Relaxed structures from a DFT study of these cases:
- a 2-atom Nb cluster on bare rutile TiO2(110)
- a single Nb adatom on bare rutile TiO2(110)
- a 3-atom Nb cluster on bare rutile TiO2(110)
- a 4-atom Nb cluster on bare rutile TiO2(110)
- a 5-atom Nb cluster on bare rutile TiO2(110)
- a 6-atom Nb cluster on bare rutile TiO2(110)

They can include metastable forms and reference structures, such as a clean host or a free molecule. Learned potentials proposed many of the starting structures, and made any amorphous part.

A slab (H12Nb2O78Ti36, net moment 4 μB), relaxed in r2SCAN+rVV10 with the first 54 atoms held:
128
Lattice="10.9719 0 0 3.3121 10.4601 0 0 0 28.6" pbc="T T F"
H 0.693 0.504 2
H 3.074 2.247 2
H 5.455 3.991 2
H 7.836 5.734 2
H 10.216 7.477 2
H 12.597 9.221 2
H 6.2 1.511 2.433
O 2.484 1.582 2.391
O 4.865 3.325 2.391
H 8.581 3.255 2.433
H 10.962 4.998 2.433
O 7.245 5.068 2.391
H 2.371 6.741 2.433
O 9.626 6.812 2.391
H 4.751 8.485 2.433
O 12.007 8.555 2.391
H 7.132 10.228 2.433
O 3.415 10.298 2.391
O 6.676 0.872 3.001
O 9.057 2.615 3.001
O 11.438 4.358 3.001
O 2.846 6.102 3.001
O 5.227 7.845 3.001
O 7.608 9.588 3.001
Ti 0 0 4.27
Ti 5.486 0 4.27
O 9.032 0.152 4.27
O 4.321 1.591 4.27
Ti 2.381 1.743 4.27
Ti 7.867 1.743 4.27
O 11.413 1.895 4.27
O 6.701 3.335 4.27
Ti 4.761 3.487 4.27
Ti 10.247 3.487 4.27
O 2.821 3.639 4.27
O 9.082 5.078 4.27
Ti 1.656 5.23 4.27
Ti 7.142 5.23 4.27
O 5.202 5.382 4.27
O 11.463 6.822 4.27
Ti 4.037 6.973 4.27
Ti 9.523 6.973 4.27
O 7.583 7.125 4.27
O 2.871 8.565 4.27
Ti 6.417 8.717 4.27
Ti 11.903 8.717 4.27
O 9.964 8.869 4.27
O 5.252 10.308 4.27
O 6.676 0.872 5.538
O 9.057 2.615 5.538
O 11.438 4.358 5.538
O 2.846 6.102 5.538
O 5.227 7.845 5.538
O 7.608 9.588 5.538
O 2.398 1.728 6.317
O 4.787 3.478 6.304
O 7.177 5.227 6.297
O 9.533 6.954 6.299
O 11.92 8.7 6.305
O 3.337 10.45 6.316
Ti 3.614 2.633 7.441
Ti 13.09 9.552 7.439
O 8.634 0.698 7.546
Ti 1.207 0.866 7.485
O 11.02 2.439 7.548
Ti 9.068 2.591 7.54
O 2.432 4.191 7.544
Ti 6.043 4.392 7.471
Ti 11.46 4.364 7.54
Ti 5.237 7.822 7.54
Ti 10.66 7.795 7.479
Ti 7.624 9.603 7.539
O 4.748 1.028 7.556
O 7.135 2.755 7.578
O 9.523 4.488 7.586
O 4.801 5.943 7.566
Ti 8.352 6.098 7.627
O 11.894 6.24 7.579
O 7.173 7.695 7.574
O 3.291 7.993 7.56
O 9.558 9.429 7.566
O 5.673 9.743 7.563
Ti 6.696 0.86 7.721
Ti 2.863 6.091 7.721
O 7.138 5.209 8.808
O 9.557 6.982 8.814
O 2.389 1.733 8.883
O 4.747 3.46 8.856
O 11.948 8.733 8.854
O 3.334 10.459 8.882
O 9.088 2.509 9.541
O 11.544 4.297 9.537
O 5.164 7.867 9.541
O 7.611 9.67 9.538
O 6.693 0.855 9.604
O 2.864 6.084 9.604
Ti 4.741 3.447 10.631
Ti 10.333 3.386 10.611
Ti 11.958 8.732 10.629
Ti 6.369 8.797 10.611
Ti 2.406 1.74 10.663
O 9.118 5.045 10.655
O 7.587 7.136 10.66
Ti 3.318 10.443 10.662
Ti 7.091 5.166 10.769
Ti 9.608 7.011 10.791
O 11.554 6.904 10.943
O 10.094 8.897 10.95
O 9.114 0.153 11.047
O 4.274 1.566 11.045
O 11.452 1.855 11.043
O 6.608 3.286 10.951
O 5.153 5.274 10.958
O 2.922 8.611 11.04
O 5.249 10.326 11.035
Ti 7.858 1.753 11.062
O 2.808 3.57 11.051
Ti 1.669 5.257 11.054
Ti 4.071 6.931 11.063
Ti 8.85 10.429 11.054
O 6.69 0.861 12.147
O 8.961 2.903 12.106
O 11.191 4.556 12.098
O 2.865 6.09 12.147
O 5.496 7.64 12.104
O 7.742 9.262 12.098
Nb 9.203 4.935 12.656
Nb 7.512 7.247 12.659

A slab (H12Nb2O78Ti36, net moment 5.6 μB), relaxed in r2SCAN+rVV10 with the first 54 atoms held:
128
Lattice="10.9719 0 0 3.3121 10.4601 0 0 0 28.6" pbc="T T F"
H 0.693 0.504 2
H 3.074 2.247 2
H 5.455 3.991 2
H 7.836 5.734 2
H 10.216 7.477 2
H 12.597 9.221 2
H 6.2 1.511 2.433
O 2.484 1.582 2.391
O 4.865 3.325 2.391
H 8.581 3.255 2.433
H 10.962 4.998 2.433
O 7.245 5.068 2.391
H 2.371 6.741 2.433
O 9.626 6.812 2.391
H 4.751 8.485 2.433
O 12.007 8.555 2.391
H 7.132 10.228 2.433
O 3.415 10.298 2.391
O 6.676 0.872 3.001
O 9.057 2.615 3.001
O 11.438 4.358 3.001
O 2.846 6.102 3.001
O 5.227 7.845 3.001
O 7.608 9.588 3.001
Ti 0 0 4.27
Ti 5.486 0 4.27
O 9.032 0.152 4.27
O 4.321 1.591 4.27
Ti 2.381 1.743 4.27
Ti 7.867 1.743 4.27
O 11.413 1.895 4.27
O 6.701 3.335 4.27
Ti 4.761 3.487 4.27
Ti 10.247 3.487 4.27
O 2.821 3.639 4.27
O 9.082 5.078 4.27
Ti 1.656 5.23 4.27
Ti 7.142 5.23 4.27
O 5.202 5.382 4.27
O 11.463 6.822 4.27
Ti 4.037 6.973 4.27
Ti 9.523 6.973 4.27
O 7.583 7.125 4.27
O 2.871 8.565 4.27
Ti 6.417 8.717 4.27
Ti 11.903 8.717 4.27
O 9.964 8.869 4.27
O 5.252 10.308 4.27
O 6.676 0.872 5.538
O 9.057 2.615 5.538
O 11.438 4.358 5.538
O 2.846 6.102 5.538
O 5.227 7.845 5.538
O 7.608 9.588 5.538
O 2.403 1.734 6.311
O 4.777 3.474 6.311
O 7.167 5.223 6.303
O 9.556 6.971 6.3
O 11.91 8.697 6.3
O 3.326 10.444 6.303
Ti 1.186 0.826 7.439
Ti 6.003 4.371 7.439
Ti 6.695 0.875 7.545
O 11.015 2.438 7.543
Ti 3.589 2.606 7.471
O 2.433 4.178 7.544
Ti 11.446 4.322 7.542
O 4.815 5.932 7.543
Ti 2.876 6.102 7.545
Ti 8.42 6.139 7.479
Ti 13.039 9.537 7.48
Ti 7.619 9.566 7.545
O 8.631 0.71 7.564
O 4.737 1.033 7.556
O 7.126 2.777 7.555
O 9.512 4.503 7.576
O 11.899 6.237 7.586
O 7.183 7.682 7.563
Ti 10.741 7.822 7.625
O 3.3 7.989 7.577
O 9.555 9.437 7.573
O 5.666 9.741 7.555
Ti 9.072 2.606 7.722
Ti 5.241 7.834 7.722
O 9.517 6.953 8.814
O 11.936 8.726 8.815
O 0.043 0.018 8.853
O 2.396 1.738 8.87
O 4.773 3.48 8.87
O 7.126 5.203 8.852
O 6.682 0.951 9.53
O 11.468 4.251 9.53
O 2.948 6.048 9.53
O 7.541 9.614 9.528
O 9.074 2.602 9.604
O 5.246 7.832 9.603
Ti 0.054 0.018 10.631
Ti 5.429 0.086 10.614
Ti 2.386 1.727 10.649
Ti 4.786 3.484 10.649
Ti 1.741 5.12 10.612
Ti 7.12 5.192 10.631
O 11.494 6.791 10.668
O 9.965 8.877 10.67
Ti 9.467 6.91 10.787
Ti 11.991 8.759 10.787
O 8.989 5.03 10.946
O 2.956 8.647 10.946
O 9.157 0.177 10.954
O 4.313 1.613 11.018
O 11.491 1.896 11.046
O 6.654 3.312 11.041
O 2.861 3.596 11.024
O 5.188 5.315 11.046
O 7.532 7.021 10.954
O 5.299 10.353 11.041
Ti 7.903 1.712 11.056
Ti 10.239 3.494 11.057
Ti 4.039 6.988 11.058
Ti 6.444 8.678 11.056
O 6.775 0.564 12.08
O 9.071 2.605 12.141
O 11.369 4.644 12.079
O 2.605 6.262 12.081
O 5.242 7.835 12.14
O 7.881 9.409 12.079
Nb 11.557 6.704 12.68
Nb 9.901 8.963 12.68

A slab (H12Nb2O78Ti36, net moment 1.2 μB), relaxed in r2SCAN+rVV10 with the first 54 atoms held:
128
Lattice="10.9719 0 0 3.3121 10.4601 0 0 0 28.6" pbc="T T F"
H 0.693 0.504 2
H 3.074 2.247 2
H 5.455 3.991 2
H 7.836 5.734 2
H 10.216 7.477 2
H 12.597 9.221 2
H 6.2 1.511 2.433
O 2.484 1.582 2.391
O 4.865 3.325 2.391
H 8.581 3.255 2.433
H 10.962 4.998 2.433
O 7.245 5.068 2.391
H 2.371 6.741 2.433
O 9.626 6.812 2.391
H 4.751 8.485 2.433
O 12.007 8.555 2.391
H 7.132 10.228 2.433
O 3.415 10.298 2.391
O 6.676 0.872 3.001
O 9.057 2.615 3.001
O 11.438 4.358 3.001
O 2.846 6.102 3.001
O 5.227 7.845 3.001
O 7.608 9.588 3.001
Ti 0 0 4.27
Ti 5.486 0 4.27
O 9.032 0.152 4.27
O 4.321 1.591 4.27
Ti 2.381 1.743 4.27
Ti 7.867 1.743 4.27
O 11.413 1.895 4.27
O 6.701 3.335 4.27
Ti 4.761 3.487 4.27
Ti 10.247 3.487 4.27
O 2.821 3.639 4.27
O 9.082 5.078 4.27
Ti 1.656 5.23 4.27
Ti 7.142 5.23 4.27
O 5.202 5.382 4.27
O 11.463 6.822 4.27
Ti 4.037 6.973 4.27
Ti 9.523 6.973 4.27
O 7.583 7.125 4.27
O 2.871 8.565 4.27
Ti 6.417 8.717 4.27
Ti 11.903 8.717 4.27
O 9.964 8.869 4.27
O 5.252 10.308 4.27
O 6.676 0.872 5.538
O 9.057 2.615 5.538
O 11.438 4.358 5.538
O 2.846 6.102 5.538
O 5.227 7.845 5.538
O 7.608 9.588 5.538
O 2.408 1.73 6.302
O 4.788 3.479 6.293
O 7.16 5.215 6.294
O 9.543 6.955 6.297
O 11.93 8.705 6.305
O 3.328 10.439 6.309
Ti 1.222 0.876 7.437
O 8.642 0.694 7.535
Ti 6.68 0.849 7.538
O 11.028 2.445 7.536
Ti 3.645 2.64 7.476
Ti 9.084 2.613 7.536
Ti 8.313 6.061 7.475
Ti 10.709 7.82 7.457
O 9.563 9.412 7.533
Ti 13.095 9.575 7.488
O 4.749 1.017 7.581
O 7.138 2.75 7.576
O 2.425 4.191 7.566
Ti 5.971 4.355 7.577
O 9.512 4.502 7.579
O 4.8 5.943 7.566
Ti 2.848 6.089 7.553
O 11.884 6.249 7.558
O 7.184 7.68 7.565
Ti 5.247 7.848 7.552
O 3.292 8.001 7.566
O 5.678 9.744 7.563
Ti 11.46 4.346 7.706
Ti 7.622 9.572 7.71
O 2.361 1.719 8.847
O 4.773 3.466 8.805
O 7.177 5.226 8.802
O 9.566 6.998 8.838
O 0.005 0.004 8.864
O 11.911 8.718 8.855
O 6.718 0.755 9.534
O 9.161 2.545 9.529
O 2.798 6.116 9.548
O 5.234 7.901 9.546
O 11.455 4.346 9.609
O 7.629 9.573 9.611
Ti 7.953 1.634 10.576
Ti 2.356 1.689 10.625
Ti 9.639 7.035 10.642
Ti 10.97 0.008 10.652
O 6.754 3.286 10.661
Ti 4.704 3.413 10.73
Ti 7.282 5.293 10.713
O 5.241 5.357 10.704
Ti 3.964 7.082 10.656
Ti 11.871 8.688 10.666
O 4.233 1.551 10.913
O 9.159 5.139 10.917
O 11.403 1.844 11.045
O 2.797 3.539 10.95
Ti 10.318 3.544 11.032
O 7.673 7.134 10.952
O 2.88 8.6 11.017
O 5.196 10.291 11.028
Ti 8.737 10.405 11.046
O 9.073 0.143 11.064
Ti 1.721 5.211 11.077
O 11.534 6.839 11.103
Ti 6.427 8.643 11.069
O 10.008 8.907 11.131
O 3.146 5.918 12.1
O 5.305 7.526 12.104
O 6.488 1.182 12.154
O 8.843 2.873 12.151
O 11.485 4.342 12.154
O 7.574 9.574 12.155
Nb 6.935 3.045 12.638
Nb 5.186 5.42 12.693

A slab (H12Nb2O78Ti36, net moment 2.4 μB), relaxed in r2SCAN+rVV10 with the first 54 atoms held:
128
Lattice="10.9719 0 0 3.3121 10.4601 0 0 0 28.6" pbc="T T F"
H 0.693 0.504 2
H 3.074 2.247 2
H 5.455 3.991 2
H 7.836 5.734 2
H 10.216 7.477 2
H 12.597 9.221 2
H 6.2 1.511 2.433
O 2.484 1.582 2.391
O 4.865 3.325 2.391
H 8.581 3.255 2.433
H 10.962 4.998 2.433
O 7.245 5.068 2.391
H 2.371 6.741 2.433
O 9.626 6.812 2.391
H 4.751 8.485 2.433
O 12.007 8.555 2.391
H 7.132 10.228 2.433
O 3.415 10.298 2.391
O 6.676 0.872 3.001
O 9.057 2.615 3.001
O 11.438 4.358 3.001
O 2.846 6.102 3.001
O 5.227 7.845 3.001
O 7.608 9.588 3.001
Ti 0 0 4.27
Ti 5.486 0 4.27
O 9.032 0.152 4.27
O 4.321 1.591 4.27
Ti 2.381 1.743 4.27
Ti 7.867 1.743 4.27
O 11.413 1.895 4.27
O 6.701 3.335 4.27
Ti 4.761 3.487 4.27
Ti 10.247 3.487 4.27
O 2.821 3.639 4.27
O 9.082 5.078 4.27
Ti 1.656 5.23 4.27
Ti 7.142 5.23 4.27
O 5.202 5.382 4.27
O 11.463 6.822 4.27
Ti 4.037 6.973 4.27
Ti 9.523 6.973 4.27
O 7.583 7.125 4.27
O 2.871 8.565 4.27
Ti 6.417 8.717 4.27
Ti 11.903 8.717 4.27
O 9.964 8.869 4.27
O 5.252 10.308 4.27
O 6.676 0.872 5.538
O 9.057 2.615 5.538
O 11.438 4.358 5.538
O 2.846 6.102 5.538
O 5.227 7.845 5.538
O 7.608 9.588 5.538
O 10.961 0.008 6.317
O 2.401 1.76 6.298
O 4.769 3.492 6.326
O 7.132 5.214 6.325
O 9.527 6.977 6.313
O 11.918 8.727 6.325
Ti 1.251 0.878 7.448
Ti 8.305 6.093 7.45
Ti 6.686 0.868 7.535
O 4.758 1.022 7.542
Ti 9.074 2.629 7.485
Ti 5.91 4.312 7.548
Ti 11.436 4.352 7.535
O 9.497 4.527 7.532
Ti 2.864 6.118 7.503
Ti 10.723 7.848 7.474
O 3.291 8.019 7.519
Ti 7.601 9.583 7.496
Ti 13.124 9.601 7.503
O 5.667 9.739 7.517
O 8.643 0.725 7.597
O 11.006 2.45 7.562
Ti 3.6 2.618 7.572
O 7.127 2.769 7.57
O 2.416 4.214 7.604
O 4.787 5.944 7.599
O 11.864 6.258 7.584
O 7.171 7.685 7.563
O 9.562 9.428 7.565
Ti 5.223 7.849 7.651
O 2.41 1.684 8.809
O 4.786 3.42 8.888
O 7.148 5.26 8.864
O 9.518 6.994 8.869
O 11.898 8.712 8.87
O 3.364 10.416 8.9
O 9.072 2.75 9.546
O 2.834 6.317 9.524
O 7.552 9.613 9.508
O 6.68 0.864 9.603
O 11.389 4.305 9.568
O 5.184 7.915 9.61
Ti 1.867 2.188 10.519
Ti 12.555 5.44 10.528
O 2.837 3.851 10.613
Ti 8.012 1.898 10.673
Ti 7.088 5.255 10.651
Ti 9.496 7.045 10.659
Ti 11.864 8.735 10.669
Ti 8.772 10.306 10.65
Ti 14.244 10.415 10.705
Ti 4.778 3.35 10.853
O 6.771 3.412 10.926
O 8.979 0.166 10.969
O 11.071 1.841 10.967
O 5.239 5.352 11.038
O 7.543 7.161 11.012
Ti 6.334 8.651 11.005
Ti 10.152 3.601 11.121
O 9.04 5.184 11.089
O 11.406 6.846 11.063
Ti 4.016 6.955 11.065
O 2.793 8.584 11.119
O 9.948 8.932 11.12
O 1.855 0.13 11.27
O 5.165 1.543 11.617
O 7.512 9.744 12.045
O 8.936 2.656 12.075
O 11.683 4.166 12.106
O 2.851 5.867 12.089
O 5.177 7.886 12.15
Nb 3.36 1.184 12.382
Nb 2.598 3.842 12.698
O 2.941 2.376 13.868

A slab (H12Nb2O78Ti36, net moment 1.4 μB), relaxed in PBEsol with the first 54 atoms held:
128
Lattice="10.9719 0 0 3.3121 10.4601 0 0 0 28.6" pbc="T T F"
H 0.693 0.504 2
H 3.074 2.247 2
H 5.455 3.991 2
H 7.836 5.734 2
H 10.216 7.477 2
H 12.597 9.221 2
H 6.2 1.511 2.433
O 2.484 1.582 2.391
O 4.865 3.325 2.391
H 8.581 3.255 2.433
H 10.962 4.998 2.433
O 7.245 5.068 2.391
H 2.371 6.741 2.433
O 9.626 6.812 2.391
H 4.751 8.485 2.433
O 12.007 8.555 2.391
H 7.132 10.228 2.433
O 3.415 10.298 2.391
O 6.676 0.872 3.001
O 9.057 2.615 3.001
O 11.438 4.358 3.001
O 2.846 6.102 3.001
O 5.227 7.845 3.001
O 7.608 9.588 3.001
Ti 0 0 4.27
Ti 5.486 0 4.27
O 9.032 0.152 4.27
O 4.321 1.591 4.27
Ti 2.381 1.743 4.27
Ti 7.867 1.743 4.27
O 11.413 1.895 4.27
O 6.701 3.335 4.27
Ti 4.761 3.487 4.27
Ti 10.247 3.487 4.27
O 2.821 3.639 4.27
O 9.082 5.078 4.27
Ti 1.656 5.23 4.27
Ti 7.142 5.23 4.27
O 5.202 5.382 4.27
O 11.463 6.822 4.27
Ti 4.037 6.973 4.27
Ti 9.523 6.973 4.27
O 7.583 7.125 4.27
O 2.871 8.565 4.27
Ti 6.417 8.717 4.27
Ti 11.903 8.717 4.27
O 9.964 8.869 4.27
O 5.252 10.308 4.27
O 6.676 0.872 5.538
O 9.057 2.615 5.538
O 11.438 4.358 5.538
O 2.846 6.102 5.538
O 5.227 7.845 5.538
O 7.608 9.588 5.538
O 2.408 1.738 6.32
O 4.773 3.47 6.32
O 7.166 5.22 6.309
O 9.548 6.964 6.297
O 11.921 8.702 6.298
O 3.329 10.446 6.309
Ti 1.192 0.84 7.448
Ti 5.994 4.365 7.447
Ti 6.696 0.872 7.537
O 11.014 2.436 7.54
Ti 3.594 2.602 7.488
Ti 11.451 4.329 7.536
O 4.817 5.933 7.54
Ti 2.874 6.093 7.537
Ti 8.404 6.131 7.477
Ti 13.058 9.546 7.478
Ti 7.616 9.57 7.537
O 8.634 0.709 7.569
O 4.74 1.03 7.569
O 7.129 2.776 7.552
O 2.432 4.181 7.558
O 9.509 4.503 7.581
O 11.898 6.238 7.578
O 7.183 7.679 7.569
Ti 10.738 7.828 7.568
O 3.302 7.992 7.582
O 9.558 9.434 7.565
O 5.666 9.739 7.552
Ti 9.072 2.609 7.668
Ti 5.238 7.835 7.668
O 9.528 6.96 8.809
O 11.928 8.719 8.809
O 0.051 0.023 8.861
O 2.4 1.74 8.884
O 4.771 3.477 8.884
O 7.119 5.198 8.861
O 6.694 0.951 9.544
O 11.457 4.25 9.545
O 2.954 6.059 9.545
O 7.538 9.603 9.544
O 9.074 2.601 9.616
O 5.246 7.832 9.616
Ti 0.077 0.035 10.638
Ti 5.454 0.055 10.591
Ti 1.721 5.152 10.59
Ti 7.098 5.176 10.638
Ti 2.407 1.74 10.667
Ti 4.769 3.47 10.667
O 11.486 6.803 10.66
Ti 9.442 6.89 10.711
Ti 12.019 8.778 10.712
O 9.976 8.864 10.662
O 9.162 0.169 10.945
O 8.987 5.037 10.938
O 7.539 7.016 10.945
O 2.951 8.652 10.938
Ti 7.931 1.747 11.02
Ti 10.216 3.461 11.022
Ti 4.082 7.004 11.022
Ti 6.406 8.665 11.02
O 4.334 1.585 11.062
O 11.496 1.914 11.072
O 6.652 3.295 11.067
O 2.842 3.623 11.066
O 5.172 5.317 11.072
O 5.317 10.352 11.067
O 6.914 0.507 12.171
O 9.072 2.605 12.151
O 11.231 4.702 12.172
O 2.593 6.411 12.172
O 5.243 7.836 12.151
O 7.895 9.259 12.17
Nb 11.673 6.546 12.627
Nb 9.787 9.121 12.627

A slab (H12Nb2O78Ti36, net moment 1.5 μB), relaxed in rev-vdW-DF2 with the first 54 atoms held:
128
Lattice="10.9719 0 0 3.3121 10.4601 0 0 0 28.6" pbc="T T F"
H 0.693 0.504 2
H 3.074 2.247 2
H 5.455 3.991 2
H 7.836 5.734 2
H 10.216 7.477 2
H 12.597 9.221 2
H 6.2 1.511 2.433
O 2.484 1.582 2.391
O 4.865 3.325 2.391
H 8.581 3.255 2.433
H 10.962 4.998 2.433
O 7.245 5.068 2.391
H 2.371 6.741 2.433
O 9.626 6.812 2.391
H 4.751 8.485 2.433
O 12.007 8.555 2.391
H 7.132 10.228 2.433
O 3.415 10.298 2.391
O 6.676 0.872 3.001
O 9.057 2.615 3.001
O 11.438 4.358 3.001
O 2.846 6.102 3.001
O 5.227 7.845 3.001
O 7.608 9.588 3.001
Ti 0 0 4.27
Ti 5.486 0 4.27
O 9.032 0.152 4.27
O 4.321 1.591 4.27
Ti 2.381 1.743 4.27
Ti 7.867 1.743 4.27
O 11.413 1.895 4.27
O 6.701 3.335 4.27
Ti 4.761 3.487 4.27
Ti 10.247 3.487 4.27
O 2.821 3.639 4.27
O 9.082 5.078 4.27
Ti 1.656 5.23 4.27
Ti 7.142 5.23 4.27
O 5.202 5.382 4.27
O 11.463 6.822 4.27
Ti 4.037 6.973 4.27
Ti 9.523 6.973 4.27
O 7.583 7.125 4.27
O 2.871 8.565 4.27
Ti 6.417 8.717 4.27
Ti 11.903 8.717 4.27
O 9.964 8.869 4.27
O 5.252 10.308 4.27
O 6.676 0.872 5.538
O 9.057 2.615 5.538
O 11.438 4.358 5.538
O 2.846 6.102 5.538
O 5.227 7.845 5.538
O 7.608 9.588 5.538
O 2.408 1.738 6.334
O 4.773 3.47 6.334
O 7.165 5.221 6.323
O 9.546 6.965 6.312
O 11.921 8.704 6.313
O 3.329 10.446 6.324
Ti 1.188 0.846 7.47
Ti 6.694 0.876 7.546
Ti 3.587 2.611 7.513
Ti 11.443 4.337 7.546
Ti 5.992 4.368 7.469
Ti 2.871 6.1 7.546
Ti 8.404 6.131 7.502
Ti 13.06 9.543 7.503
Ti 7.609 9.576 7.546
O 8.635 0.709 7.596
O 4.739 1.03 7.589
O 11.015 2.437 7.569
O 7.128 2.776 7.58
O 2.431 4.182 7.577
O 9.507 4.504 7.608
O 4.816 5.932 7.569
O 11.897 6.24 7.598
O 7.182 7.679 7.597
Ti 10.731 7.838 7.594
O 3.301 7.993 7.608
O 9.558 9.433 7.585
O 5.666 9.739 7.58
Ti 9.071 2.603 7.727
Ti 5.243 7.834 7.727
O 9.528 6.963 8.848
O 11.925 8.718 8.848
O 0.049 0.023 8.898
O 2.4 1.742 8.925
O 4.769 3.477 8.924
O 7.118 5.199 8.898
O 6.693 0.95 9.587
O 11.457 4.253 9.586
O 2.951 6.059 9.586
O 7.539 9.603 9.587
O 9.076 2.6 9.668
O 5.247 7.829 9.668
Ti 5.452 0.057 10.621
Ti 1.722 5.15 10.62
Ti 0.076 0.034 10.683
Ti 2.407 1.741 10.716
Ti 4.768 3.469 10.716
Ti 7.099 5.176 10.682
O 11.487 6.8 10.729
O 9.972 8.868 10.732
Ti 9.447 6.895 10.763
Ti 12.013 8.773 10.764
O 9.157 0.171 10.996
O 8.991 5.036 10.985
O 7.538 7.021 10.994
O 2.95 8.647 10.986
O 4.336 1.582 11.12
Ti 7.925 1.746 11.093
O 11.493 1.915 11.132
O 6.654 3.293 11.126
Ti 10.221 3.461 11.094
O 2.839 3.626 11.123
O 5.17 5.32 11.131
Ti 4.08 6.999 11.094
Ti 6.409 8.67 11.094
O 5.317 10.348 11.127
O 6.905 0.51 12.246
O 9.072 2.606 12.23
O 11.241 4.698 12.246
O 2.593 6.4 12.246
O 5.242 7.836 12.23
O 7.894 9.27 12.246
Nb 11.666 6.556 12.719
Nb 9.794 9.112 12.72

A slab (H12Nb3O78Ti36, net moment 0.3 μB), relaxed in r2SCAN+rVV10 with the first 54 atoms held:
129
Lattice="10.9719 0 0 3.3121 10.4601 0 0 0 28.6" pbc="T T F"
H 0.693 0.504 2
H 3.074 2.247 2
H 5.455 3.991 2
H 7.836 5.734 2
H 10.216 7.477 2
H 12.597 9.221 2
H 6.2 1.511 2.433
O 2.484 1.582 2.391
O 4.865 3.325 2.391
H 8.581 3.255 2.433
H 10.962 4.998 2.433
O 7.245 5.068 2.391
H 2.371 6.741 2.433
O 9.626 6.812 2.391
H 4.751 8.485 2.433
O 12.007 8.555 2.391
H 7.132 10.228 2.433
O 3.415 10.298 2.391
O 6.676 0.872 3.001
O 9.057 2.615 3.001
O 11.438 4.358 3.001
O 2.846 6.102 3.001
O 5.227 7.845 3.001
O 7.608 9.588 3.001
Ti 0 0 4.27
Ti 5.486 0 4.27
O 9.032 0.152 4.27
O 4.321 1.591 4.27
Ti 2.381 1.743 4.27
Ti 7.867 1.743 4.27
O 11.413 1.895 4.27
O 6.701 3.335 4.27
Ti 4.761 3.487 4.27
Ti 10.247 3.487 4.27
O 2.821 3.639 4.27
O 9.082 5.078 4.27
Ti 1.656 5.23 4.27
Ti 7.142 5.23 4.27
O 5.202 5.382 4.27
O 11.463 6.822 4.27
Ti 4.037 6.973 4.27
Ti 9.523 6.973 4.27
O 7.583 7.125 4.27
O 2.871 8.565 4.27
Ti 6.417 8.717 4.27
Ti 11.903 8.717 4.27
O 9.964 8.869 4.27
O 5.252 10.308 4.27
O 6.676 0.872 5.538
O 9.057 2.615 5.538
O 11.438 4.358 5.538
O 2.846 6.102 5.538
O 5.227 7.845 5.538
O 7.608 9.588 5.538
O 2.406 1.731 6.307
O 4.775 3.472 6.297
O 7.168 5.234 6.288
O 9.55 6.98 6.303
O 11.906 8.694 6.304
O 3.321 10.443 6.302
Ti 1.182 0.846 7.429
Ti 5.994 4.388 7.428
O 8.63 0.71 7.548
O 11.014 2.435 7.533
Ti 3.604 2.616 7.48
O 7.134 2.776 7.531
O 2.431 4.182 7.531
Ti 11.456 4.352 7.532
O 4.811 5.938 7.545
Ti 8.413 6.141 7.498
Ti 13.041 9.522 7.483
Ti 7.607 9.575 7.541
Ti 6.697 0.881 7.584
O 4.746 1.035 7.563
Ti 9.064 2.602 7.554
O 9.507 4.497 7.56
Ti 2.873 6.099 7.553
O 11.897 6.241 7.58
O 7.179 7.69 7.577
Ti 10.714 7.832 7.635
O 3.295 7.989 7.578
O 9.557 9.444 7.594
O 5.669 9.74 7.554
Ti 5.238 7.844 7.725
O 4.781 3.483 8.844
O 7.128 5.197 8.816
O 9.513 6.95 8.818
O 11.929 8.736 8.832
O 0.042 0.001 8.851
O 2.401 1.729 8.854
O 11.486 4.276 9.507
O 2.924 6.048 9.541
O 7.545 9.637 9.543
O 6.707 0.992 9.581
O 9.067 2.563 9.567
O 5.222 7.84 9.612
Ti 5.425 0.094 10.639
Ti 2.43 1.713 10.634
Ti 4.808 3.515 10.649
Ti 7.029 5.182 10.609
Ti 3.386 10.438 10.626
Ti 10.272 3.339 10.699
Ti 1.793 5.154 10.7
O 11.474 6.794 10.718
O 9.974 8.923 10.687
Ti 9.461 6.979 10.838
Ti 11.961 8.816 10.801
O 9.035 5.032 10.901
O 7.512 7.046 10.946
O 9.171 0.211 11.007
O 4.312 1.605 11.03
O 11.488 1.88 10.985
O 2.828 3.577 11.019
O 2.911 8.633 10.967
Ti 7.866 1.74 11.146
O 6.684 3.322 11.137
O 5.157 5.366 11.103
Ti 4.055 7.004 11.078
Ti 6.464 8.665 11.064
O 5.287 10.355 11.053
O 6.797 0.602 12.141
O 11.356 4.56 12.135
O 2.617 6.224 12.102
O 7.87 9.435 12.094
O 9.12 2.813 12.167
O 5.228 7.866 12.16
Nb 11.5 6.711 12.726
Nb 9.866 8.921 12.724
Nb 9.546 4.986 12.895
